[r2SCAN] iridium monosilicide in Pnma, MnP-type, b < a < c, (101)[010] shear, all other stress components relaxed: elastic strain energy per atom at a shear strain of 1.4% = 1.0 meV atom⁻¹, elastic strain energy per atom at a shear strain of 3.5% = 6.1 meV atom⁻¹, elastic strain energy per atom at a shear strain of 7% = 23.8 meV atom⁻¹, elastic strain energy per atom at a shear strain of 10.5% = 50.8 meV atom⁻¹, elastic strain energy per atom at a shear strain of 14% = 82.6 meV atom⁻¹
[r2SCAN] strontium fluoride in Fm-3m, CaF2-type, under uniaxial tensile stress along [100] (remark: past the first instability in r2SCAN): deformation energy ΔE at 17.5% strain in tension = 147.0 meV atom⁻¹, deformation energy ΔE at 20% strain in tension = 190.8 meV atom⁻¹, deformation energy ΔE at 22.5% strain in tension = 239.9 meV atom⁻¹, deformation energy ΔE at 25% strain in tension = 294.0 meV atom⁻¹, deformation energy ΔE at 27.5% strain in tension = 352.9 meV atom⁻¹, deformation energy ΔE at 30% strain in tension = 416.2 meV atom⁻¹
[r2SCAN] lithium fluoride in Fm-3m, stretched along [111], otherwise unconstrained (remark: past the first instability in r2SCAN): deformation energy ΔE at 32.5% strain in tension = 324.7 meV atom⁻¹, deformation energy ΔE at 35% strain in tension = 369.0 meV atom⁻¹, deformation energy ΔE at 37.5% strain in tension = 415.1 meV atom⁻¹, deformation energy ΔE at 40% strain in tension = 462.8 meV atom⁻¹, deformation energy ΔE at 42.5% strain in tension = 511.7 meV atom⁻¹, deformation energy ΔE at 45% strain in tension = 561.7 meV atom⁻¹
[r2SCAN] silver in Fm-3m, sheared along [110] on (001), cell otherwise free to relax (remark: past the first instability in r2SCAN): elastic strain energy per atom at a shear strain of 14% = 38.8 meV atom⁻¹, elastic strain energy per atom at a shear strain of 17.5% = 55.6 meV atom⁻¹, elastic strain energy per atom at a shear strain of 21% = 73.0 meV atom⁻¹, elastic strain energy per atom at a shear strain of 24.5% = 90.0 meV atom⁻¹
[r2SCAN] tungsten carbide in P-6m2, WC-type, uniaxial tension along [2-1-13], other stress components relaxed: deformation energy ΔE at 1% strain in tension = 2.3 meV atom⁻¹, deformation energy ΔE at 2.5% strain in tension = 14.1 meV atom⁻¹, deformation energy ΔE at 5% strain in tension = 53.1 meV atom⁻¹, deformation energy ΔE at 7.5% strain in tension = 111.8 meV atom⁻¹, deformation energy ΔE at 10% strain in tension = 185.2 meV atom⁻¹, deformation energy ΔE at 12.5% strain in tension = 269.0 meV atom⁻¹
[r2SCAN] cadmium selenide in P6_3mc, WZ, (0001)[1-100] shear loading, other σij = 0: elastic strain energy per atom at a shear strain of 21% = 46.3 meV atom⁻¹, elastic strain energy per atom at a shear strain of 24.5% = 60.4 meV atom⁻¹, elastic strain energy per atom at a shear strain of 28% = 75.0 meV atom⁻¹, elastic strain energy per atom at a shear strain of 31.5% = 89.2 meV atom⁻¹, elastic strain energy per atom at a shear strain of 35% = 101.5 meV atom⁻¹
[r2SCAN] scandium trialuminide in Pm-3m, L12, (110)[1-10] shear, remaining stress components relaxed to zero: elastic strain energy per atom at a shear strain of 1.4% = 0.9 meV atom⁻¹, elastic strain energy per atom at a shear strain of 3.5% = 5.4 meV atom⁻¹, elastic strain energy per atom at a shear strain of 7% = 21.0 meV atom⁻¹, elastic strain energy per atom at a shear strain of 10.5% = 45.6 meV atom⁻¹, elastic strain energy per atom at a shear strain of 14% = 77.5 meV atom⁻¹, elastic strain energy per atom at a shear strain of 17.5% = 114.4 meV atom⁻¹
[r²SCAN+rVV10] boron nitride in P6_3/mmc, layered hexagonal, shear on the (0001) plane toward [2-1-10], all other stress components held at zero: elastic strain energy per atom at a shear strain of 1.4% = 0.0 meV atom⁻¹, elastic strain energy per atom at a shear strain of 3.5% = 0.2 meV atom⁻¹, elastic strain energy per atom at a shear strain of 7% = 0.8 meV atom⁻¹, elastic strain energy per atom at a shear strain of 8.8% = 1.1 meV atom⁻¹, elastic strain energy per atom at a shear strain of 10.5% = 1.5 meV atom⁻¹, elastic strain energy per atom at a shear strain of 12.2% = 1.9 meV atom⁻¹
[r2SCAN] Ti2AlN in P6_3/mmc, Mn+1AXn (MAX) phase, pulled along [2-1-10], remaining stress components fully relaxed: deformation energy ΔE at 1% strain in tension = 1.2 meV atom⁻¹, deformation energy ΔE at 2.5% strain in tension = 7.4 meV atom⁻¹, deformation energy ΔE at 5% strain in tension = 27.6 meV atom⁻¹, deformation energy ΔE at 7.5% strain in tension = 58.0 meV atom⁻¹, deformation energy ΔE at 10% strain in tension = 96.4 meV atom⁻¹, deformation energy ΔE at 12.5% strain in tension = 141.5 meV atom⁻¹
[r2SCAN] Mo5Si3 in I4/mcm, W5Si3-type structure, in shear on (110) along [1-11], other stresses relaxed: elastic strain energy per atom at a shear strain of 21% = 212.5 meV atom⁻¹, elastic strain energy per atom at a shear strain of 24.5% = 271.6 meV atom⁻¹, elastic strain energy per atom at a shear strain of 26.2% = 301.6 meV atom⁻¹
[r2SCAN] nickel germanide in Pnma, MnP-type, b < a < c, (010)[001] shear, all other stress components relaxed: elastic strain energy per atom at a shear strain of 10.5% = 28.5 meV atom⁻¹
[r2SCAN] Ru in Fm-3m, in shear on (111) along [11-2], other stresses relaxed: elastic strain energy per atom at a shear strain of 1.4% = 1.3 meV atom⁻¹, elastic strain energy per atom at a shear strain of 3.5% = 7.8 meV atom⁻¹, elastic strain energy per atom at a shear strain of 7% = 30.9 meV atom⁻¹